1. Ga2O3 (C2/m): r2SCAN computed smallest direct gap 1.737 eV [measured: Ga2O3 (β, C2/m): smallest direct gap = 4.9 eV (ARPES)]
2. Cd3Zn3S4Se2 (C2/m), on the lattice of Cd3Sn3S4Se2: PBEsol+D3 computed smallest direct gap 0.648 eV
3. ordered CdAlSi0.5Ge0.5O4F (C2): r2SCAN computed smallest direct gap 3.395 eV
4. MgGa2SSe3 (P1), +2% uniaxial strain along [001], other dimensions held: PBEsol computed smallest direct gap 1.910 eV